First-principles data

PBE+U predicts that Fe2Na3O4 (Cmcm, orthorhombic) has a formation energy of -1.6 eV per atom. PBEsol predicts that NiPtSi2 (Pmn2_1, orthorhombic) (at 12 GPa) has a longest distance from Si to its first shell of neighbours of 2.665 Å and a change in volume of -5.499 %.